HgBaSe2 [Pmc21, orthorhombic] / vdW-DF3-opt2 / formation energy -1.18 eV/atom
CuF [F-43m] / B3LYP / formation energy -1.20 eV/atom